{"formula": "V₂F₇", "sg": "P2₁/c, No. 14", "xc": "r2SCAN+U+rVV10", "ρ_calc [g/cm^3]": 3.33}
{"formula": "B₂O₃-II", "xc": "diffusion Monte Carlo on cohesion (with LDA's fixed nodes, against r2SCAN)", "DMC correction to the cohesive energy [eV per atom]": -0.01}
{"formula": "Zr₆H₇", "sg": "R3m, No. 160", "xc": "DFT (r2SCAN)", "magnetic moment per atom [μ_B/atom]": 0.08}
{"formula": "Cs5AuTe2", "sg": "C2/c", "xc": "DFT (PBE)", "atomic volume [A^3/atom]": 64.9}
{"formula": "Li₂NiAlO₄", "sg": "P2/m, No. 10", "xc": "r2SCAN+U", "E_form [eV per atom]": -2.28}
{"formula": "DyBi₂O₄Br", "sg": "P4/mmm, No. 123", "xc": "DFT (PBE)", "remark": "4f levels left out", "computed VBM–CBM gap [eV]": 1.40}
{"formula": "TlCrO₃", "sg": "R3c, No. 161", "xc": "DFT (r2SCAN)", "E_form [eV per atom]": -1.58}
{"formula": "SrEuZr2O6", "sg": "Cmmm", "xc": "DFT (r2SCAN)", "ρ_calc [g/cm^3]": 6.19, "E_compound − E_competing phases [meV/atom]": 29, "cohesive energy (E_coh) [eV per atom]": 6.79, "DOS at the Fermi level [per eV per atom]": 0.06}
{"formula": "Tl2CdSiTe4", "sg": "I-42m", "xc": "DFT (r2SCAN)", "atomic volume [A^3/atom]": 32.7}
{"formula": "moctezumite (PbUTe₂O₈)", "xc": "r2SCAN+rVV10", "shear modulus G [GPa]": 30, "Young's modulus E [GPa]": 73}
{"formula": "CuNiF₄", "sg": "P2₁/c, No. 14", "xc": "DFT (r2SCAN)", "ρ_calc [g/cm^3]": 4.93, "E_compound − E_competing phases [meV/atom]": 4, "cohesive energy (E_coh) [eV per atom]": 4.05}
{"formula": "MoS₂Cl₃", "sg": "P1̄, No. 2", "xc": "DFT (PBE)", "magnetic moment per atom [μ_B/atom]": 0.00}
{"formula": "Li3FeSiO5", "sg": "P1", "xc": "PBE+U", "magnetic moment per atom [μ_B/atom]": 0.00}
{"formula": "Cs3SbS3", "sg": "Cmc21", "xc": "r2SCAN+rVV10", "ρ_calc [g/cm^3]": 3.70, "E_compound − E_competing phases [meV/atom]": 82, "cohesive energy (E_coh) [eV per atom]": 3.16}
{"formula": "V₄HO₅", "sg": "P2/c, No. 13", "xc": "r2SCAN+U", "ρ_calc [g/cm^3]": 4.69, "E_compound − E_competing phases [meV/atom]": 49}
{"formula": "Lu₆O₇S₂", "sg": "R3̄, No. 148", "xc": "DFT (r2SCAN)", "computed direct band gap [eV]": 4.03}
{"formula": "UTiTe3", "sg": "Cmcm", "xc": "DFT (PBE)", "largest local moment [Bohr magnetons]": 2.53, "μ0M [T]": 0.31, "spin polarization ratio at the Fermi energy (absolute value) [%]": 87, "magnetic energy difference ΔE = E_other − EFM (lowest-energy other order) [meV per magnetic atom]": 13.9}
{"formula": "TiFeSi", "sg": "P6̄2m, No. 189", "case": "non-spin-polarized", "xc": "DFT (PBE)", "ρ_calc [g/cm^3]": 5.61, "cohesive energy (E_coh) [eV per atom]": 5.63, "DOS at the Fermi level [per eV per atom]": 0.69, "measured": "TiFeSi (ordered Fe2P-type superstructure, orthorhombic, Ima2): density 5.51 g/cm³ (X-ray density)"}
{"formula": "Sb2OS2", "sg": "P21/c", "xc": "r2SCAN+D4", "magnetic moment per atom [μ_B/atom]": 0.00}
{"formula": "MoNi6Al", "sg": "Fm-3m", "xc": "DFT (r2SCAN)", "ρ_calc [g/cm^3]": 8.74, "E_compound − E_competing phases [meV/atom]": 59, "cohesive energy (E_coh) [eV per atom]": 4.82, "DOS at the Fermi level [per eV per atom]": 0.73}
{"formula": "calcite-type YbBO₃", "xc": "DFT (r2SCAN)", "remark": "the magnetic order is undecided", "largest local moment [Bohr magnetons]": 0.93, "μ0M [T]": 0.20, "magnetic energy difference ΔE = E_other − EFM (lowest-energy other order) [meV per magnetic atom]": 0.0}
{"formula": "CrBrCl", "sg": "Cm, No. 8", "xc": "r2SCAN+rVV10", "computed VBM–CBM gap [eV]": 1.06}
{"formula": "Na2Li5Cu2Cl11", "sg": "P-1", "xc": "DFT (r2SCAN)", "largest local moment [Bohr magnetons]": 0.58, "μ0M [T]": 0.00, "magnetic energy difference ΔE = E_other − EFM (lowest-energy other order) [meV per magnetic atom]": -6}
{"formula": "Mn3Fe2Ta2O12", "sg": "P1", "xc": "DFT (r2SCAN)", "E_form [eV per atom]": -2.29}
{"formula": "RbTlPb₂F₆", "sg": "Pmc2₁, No. 26", "xc": "r2SCAN+rVV10", "magnetic moment per atom [μ_B/atom]": 0.00}
{"formula": "W2NiB2", "sg": "I4/mmm", "xc": "DFT (r2SCAN)", "atomic volume [A^3/atom]": 11.3}
{"formula": "Ba3Sn2O5(OH)4", "sg": "P-1", "xc": "r2SCAN+rVV10", "computed direct band gap [eV]": 2.40}
{"formula": "HfSe₃", "sg": "P2₁/m, No. 11", "xc": "r2SCAN+rVV10", "magnetic moment per atom [μ_B/atom]": 0.00}
{"formula": "La₂Ni₂In", "sg": "P4/mbm, No. 127", "xc": "DFT (r2SCAN)", "atomic volume [A^3/atom]": 22.5}
{"formula": "LiV2F5", "sg": "Imm2", "xc": "r2SCAN+U", "largest local moment [Bohr magnetons]": 2.26, "μ0M [T]": 0.00, "magnetic energy difference ΔE = E_other − EFM (lowest-energy other order) [meV per magnetic atom]": -5}
{"formula": "Li₅CoN₂", "sg": "Pmmm, No. 47", "xc": "DFT (r2SCAN)", "E_form [eV per atom]": -0.38}
{"formula": "Ba3La2Al2O7(O2)2", "sg": "I4/mmm", "xc": "DFT (r2SCAN)", "ρ_calc [g/cm^3]": 6.12, "cohesive energy (E_coh) [eV per atom]": 5.89}